DFT results

r2SCAN+rVV10 run on Nd4N2Te3 (space group Pnma, no. 62), at 600 K finished: frequency ω at which the normalized cumulative κL reaches 50% = 35 1/cm, frequency ω at which the normalized cumulative κL reaches 90% = 422 1/cm
r2SCAN+U run on FeVF6 (space group R-3), at 600 K finished: frequency ω at which the normalized cumulative κL reaches 50% = 82 1/cm, frequency ω at which the normalized cumulative κL reaches 90% = 308 1/cm
r2SCAN+rVV10 run on AuF (space group P2_1/m, no. 11), at 600 K finished: frequency ω at which the normalized cumulative κL reaches 50% = 62 1/cm, frequency ω at which the normalized cumulative κL reaches 90% = 158 1/cm
DFT-r2SCAN run on Ru2MgSr6O12 (space group C2/m, no. 12), at 300 K finished: frequency ω at which the normalized cumulative κL reaches 50% = 53 1/cm, frequency ω at which the normalized cumulative κL reaches 90% = 246 1/cm